Calculated properties

formula & case & theory & remark & formation energy of the inserted nitrogen atom relative to N$_{2}$ at 0 K, uncorrected [eV] & excess Bader electron count due to the defect, summed over the bottom electrode's own atoms & number of electrons donated by the defect to the top electrode's own atoms (Bader analysis) & Bader charge of the added N [e] \\
\hline
zero-bias junction of w-Al$_{0.67}$Sc$_{0.33}$N(0001) with Ti-terminated TiN(111) on both sides & 8 cation planes thick, ordered alloy with zigzag chains of the rarer cation, rock-salt TiN strained to fit the film, abrupt single-domain model, polarized from bottom to top, with one added N atom in the layer of cation plane 6 from the bottom, one per 55 Å², neutral cell & r²SCAN+rVV10 & not checked against measurements; the electrode is strained by up to 5.6% & 2.43 & -0.11 & -0.17 & -1.44 \\